First-principles data

cubic diamond (C), substitutional niobium atom, charge -1, spin 1, about Td symmetry, nucleus: Nb with 12 C at 1.90 to 2.59 Å, part of the defect and with the most spin; HSE (remark: transition-metal guests' couplings missed their lab check; much of the isotropic part may be the PAW potential's error; the PAW potential put a test molecule's isotropic part far off; the orbital term is left out, and may be large); isotropic HFCC of niobium-93 -94.1 MHz
monoclinic HfO2 [P21/c, #14], scandium atom occupying a hafnium lattice site paired with a niobium atom occupying a hafnium lattice site, charge +1, spin 1/2, about C1 symmetry, nucleus: Nb with 7 O at 1.88 to 2.28 Å, part of the defect, 4.27 Å from the atom with the most spin; PBEsol on HSE06 geometries (remark: transition-metal guests' couplings missed their lab check); isotropic HFCC of niobium-93 -1.18 MHz; dipolar ⁹³Nb hyperfine coupling T (A∥ = A_iso + 2T) 0.00 MHz
alpha-Al2O3, niobium atom occupying an aluminum lattice site, charge 0, spin 1, about C3 symmetry, nucleus: Nb with 6 O at 2.04 to 2.13 Å, part of the defect and with the most spin; DD-PBE0 on HSE06 geometries (remark: transition-metal guests' couplings missed their lab check; much of the isotropic part may be the PAW potential's error; the PAW potential put a test molecule's isotropic part far off; the orbital term is left out, and may be large); isotropic HFCC of niobium-93 -281 MHz
monoclinic ZrO2, yttrium atom occupying a zirconium lattice site paired with a niobium atom occupying a zirconium lattice site, charge +1, spin 1/2, about C1 symmetry, nucleus: Nb with 7 O at 1.89 to 2.28 Å, part of the defect, 3.69 Å from the atom with the most spin; r²SCAN on HSE06 geometries (remark: transition-metal guests' couplings missed their lab check; in a test radical the isotropic part was over 25% off the all-electron value); isotropic HFCC of niobium-93 -2.32 MHz; dipolar ⁹³Nb hyperfine coupling T (A∥ = A_iso + 2T) 0.31 MHz